r2SCAN predicts that an O atom (bonded to 1 Ga and 3 Zn; 2.93 Å from the defect) at interstitial H (charge -1; as H on metal; nearest metals Zn at 1.7 Å, Zn at 1.8 Å, Zn at 1.9 Å, Zn at 2.4 Å and Ga at 3.1 Å) in amorphous 1:3:6 indium-gallium-zinc oxide (remark: not checked against measurements; a learned potential made the glass; usually not the lowest form at this charge; includes a lasting rearrangement of the glass; without the cell's charged background, about 0.2 eV higher per unit of positive charge; with the core hole its sign may differ) has an O 1s XPS binding energy shift (initial-state approximation) referenced to the mean of all O sites in the defect-free film of -0.20 eV and an initial-state O 1s core-level binding energy shift relative to the same atom in the defect-free structure of -0.05 eV. r2SCAN gives an O atom (bonded to 1 In, 2 Ga and 1 Zn; 2.48 Å from the defect) at an O vacancy (charge +2; the missing O was bonded to 1 Ga and 2 Zn; nearest metals Zn at 2.1 Å, Ga at 2.1 Å, Zn at 2.9 Å, In at 2.9 Å and Ga at 3.1 Å) in a-InGaZnO₄ (cooling rate 3 K/ps) (remark: not checked against measurements; a learned potential made the glass; includes a lasting rearrangement of the glass; without the cell's charged background, about 0.2 eV higher per unit of positive charge; with the core hole its sign may differ) an O 1s XPS binding energy shift (initial-state approximation) referenced to the mean of all O sites in the defect-free film of 0.44 eV and an initial-state O 1s core-level binding energy shift relative to the same atom in the defect-free structure of 0.29 eV. r2SCAN predicts that an O atom (bonded to 3 Ga; 2.70 Å from the defect) at interstitial H (charge -1; as H on metal; nearest metals Ga at 1.5 Å, Zn at 2.0 Å, Ga at 3.0 Å, Ga at 3.3 Å and Ga at 3.3 Å) in Ga-Zn-O in the amorphous phase (Ga:Zn at. ratio 5:1) (remark: not checked against measurements; a learned potential made the glass; usually not the lowest form at this charge; includes a lasting rearrangement of the glass; without the cell's charged background, about 0.2 eV higher per unit of positive charge; with the core hole its sign may differ) has an O 1s XPS binding energy shift (initial-state approximation) referenced to the mean of all O sites in the defect-free film of 0.43 eV and an initial-state O 1s core-level binding energy shift relative to the same atom in the defect-free structure of 0.23 eV. r2SCAN predicts that an O atom (bonded to 2 In and 1 Ga; 2.67 Å from the defect) at an O vacancy (charge +2; the missing O was bonded to 2 In and 1 Ga; nearest metals Ga at 2.3 Å, In at 2.5 Å, In at 2.6 Å, Zn at 2.9 Å and In at 3.1 Å) in amorphous In-Ga-Zn oxide (In:Ga:Zn = 3:2:1) (remark: not checked against measurements; a learned potential made the glass; without the cell's charged background, about 0.2 eV higher per unit of positive charge; with the core hole its sign may differ) has an O 1s XPS binding energy shift (initial-state approximation) referenced to the mean of all O sites in the defect-free film of -0.04 eV and an initial-state O 1s core-level binding energy shift relative to the same atom in the defect-free structure of -0.03 eV. r2SCAN gives an O atom (bonded to 2 In and 1 Ga; 3.17 Å from the defect) at an O vacancy holding one H (charge -1; as H on metal; the missing O was bonded to 2 In, 1 Ga and 1 Zn; nearest metals In at 1.8 Å, In at 2.2 Å, Ga at 2.4 Å, Zn at 2.8 Å and Zn at 3.4 Å) in amorphous 2:1:3 indium-gallium-zinc oxide (remark: not checked against measurements; a learned potential made the glass; it may ionize in a larger cell; metals trap two of the electrons, and in HSE06 such forms are almost never as stable as charge +1; includes a lasting rearrangement of the glass; without the cell's charged background, about 0.2 eV higher per unit of positive charge; with the core hole its sign may differ) an O 1s XPS binding energy shift (initial-state approximation) referenced to the mean of all O sites in the defect-free film of 0.06 eV and an initial-state O 1s core-level binding energy shift relative to the same atom in the defect-free structure of 0.01 eV. r2SCAN predicts that an O atom (bonded to 3 In and 1 Zn; 3.65 Å from the defect) at interstitial H (charge -1; as a hydroxyl; nearest metals In at 2.5 Å, In at 2.7 Å, In at 2.8 Å, In at 2.8 Å and In at 3.1 Å) in In-Zn-O in the amorphous phase (In:Zn at. ratio 1:1) (remark: not checked against measurements; a learned potential made the glass; it may ionize in a larger cell; metals trap two of the electrons, and in HSE06 such forms are almost never as stable as charge +1; without the cell's charged background, about 0.2 eV higher per unit of positive charge; with the core hole its sign may differ) has an O 1s XPS binding energy shift (initial-state approximation) referenced to the mean of all O sites in the defect-free film of 0.03 eV and an initial-state O 1s core-level binding energy shift relative to the same atom in the defect-free structure of -0.03 eV. r2SCAN predicts that an O atom (bonded to 3 In and 1 Zn; 3.24 Å from the defect) at interstitial H (charge +1; as a hydroxyl; nearest metals Zn at 2.4 Å, Zn at 2.4 Å, Zn at 2.6 Å, Zn at 2.6 Å and In at 2.7 Å) in In-Zn-O in the amorphous phase (In:Zn at. ratio 1:5) (remark: not checked against measurements; a learned potential made the glass; without the cell's charged background, about 0.2 eV higher per unit of positive charge; with the core hole its sign may differ) has an O 1s XPS binding energy shift (initial-state approximation) referenced to the mean of all O sites in the defect-free film of 0.17 eV and an initial-state O 1s core-level binding energy shift relative to the same atom in the defect-free structure of 0.06 eV. r2SCAN gives an O atom (bonded to 4 In; 2.93 Å from the defect) at interstitial H (charge -1; as H on metal; nearest metals In at 1.7 Å, In at 2.7 Å, In at 2.9 Å, In at 3.3 Å and In at 3.4 Å) in amorphous In-Ga oxide (In:Ga = 2:1) (remark: not checked against measurements; a learned potential made the glass; usually not the lowest form at this charge; includes a lasting rearrangement of the glass; without the cell's charged background, about 0.2 eV higher per unit of positive charge; with the core hole its sign may differ) an O 1s XPS binding energy shift (initial-state approximation) referenced to the mean of all O sites in the defect-free film of 0.26 eV and an initial-state O 1s core-level binding energy shift relative to the same atom in the defect-free structure of 0.20 eV.